First-principles data

Compound & Case & Method & Remark & Result \\
\hline
fluorinated monoclinic HfO2(-111), with 18.3 F per nm² & N atom (bonded to 2 C and Ta, and to Hf of the surface; N-C 1.48 to 1.49 Å, N-Ta 2.26 Å, N-surface Hf 2.28 Å) of intact adsorbed Ta(NMe2)5, coverage 0.76 per nm² & PBEsol ΔSCF on r2SCAN+rVV10 geometries & not checked against measurements; the surface is metastable, as it has a lower form; a bond of the surface opens & core-level N 1s binding-energy shift (relative to N bonded to 2 C and Ta in gaseous Ta(NMe2)5, a mean over 5 such atoms) 2.51 eV \\
AlN & complex of the N vacancy and a substitutional Ge impurity at the Al site ($\mathrm{V_{N}}$–$\mathrm{Ge_{Al}}$), charge -2, atom: N with 3 Al at 1.87 to 1.88 Å and 1 Ge at 2.34 Å, 1.8 Å from the defect & PBEsol ΔSCF on r2SCAN geometries & such values missed their lab check & core-level N 1s binding-energy shift (relative to the perfect crystal) -1.57 eV \\
a-SiO$_{2}$ with OH coverage of 4.1 nm⁻² & N atom (in C2H6NZr; bonded to 2 C and Zr) of the adsorbed product of the step O-H* + (O)2Zr(NMe2)2* → (O)3Zr(NMe2)* + HNMe2 (earlier: Zr(NMe2)4 binds at O-H and loses NMe2 as HNMe2, then the grafted group loses NMe2 as HNMe2 to another O-H), at a coverage of 0.69/nm² & PBEsol ΔSCF on r2SCAN+rVV10 geometries & not checked against measurements; one small patch, and a learned potential made the glass; the surface is metastable, as it has a lower form; the product may have lower forms & core-level N 1s binding-energy shift (relative to N bonded to 2 C and Zr in gaseous Zr(NMe2)4) 1.04 eV \\
hydroxylated wurtzite ZnO(0001), with 5.6 bridging OH per nm² & N atom (in C4H12GaN2; bonded to 2 C and Ga, and to Zn of the surface) of the adsorbed product of the step O-H* + Ga(NMe2)3 → O-Ga(NMe2)2* + HNMe2, coverage 0.92 per nm² & PBEsol ΔSCF on r2SCAN+rVV10 geometries & not checked against measurements; the slab has an unscreened polarization field; the product may have lower forms & core-level N 1s binding-energy shift (relative to N bonded to 2 C and Ga in gaseous Ga(NMe2)3) -1.82 eV \\
(0001) face of beta-Si$_{3}$N$_{4}$ bearing 6.0 NH$_{2}$ and 6.0 NH species per square nanometre & N atom (in C4H12N2Si; bonded to 2 C and Si; N-C 1.45 Å, N-Si 1.71 Å) of the adsorbed product of the step N-SiH(NMe2)2* + H → N-SiH(NMe2)(NMeCH2)* + H2 (earlier: SiH(NMe2)3 binds at N-H and loses NMe2 as HNMe2), at a coverage of 0.67/nm² & PBEsol ΔSCF on r2SCAN+rVV10 geometries & not checked against measurements; the product may have lower forms & core-level N 1s binding-energy shift (relative to N bonded to 2 C and Si in gaseous SiH(NMe2)3) -1.09 eV \\
Si(100)-(2×1) with one OH and one H coadsorbed on each dimer in a non-alternating arrangement along the row & N atom (in a molecule with no bond to the surface; bonded to 3 C; accepting an H bond from O) of intact adsorbed NEt3, at a coverage of 0.85/nm² & r2SCAN ΔSCF on r2SCAN+rVV10 geometries & not checked against measurements; the surface is metastable, as it has a lower form & core-level N 1s binding-energy shift (relative to N bonded to 3 C in gaseous NEt3) -0.06 eV; initial-state part of the N 1s shift (relative to N bonded to 3 C in gaseous NEt3) 1.24 eV; final-state (screening) part of the N 1s shift (relative to N bonded to 3 C in gaseous NEt3) -1.30 eV \\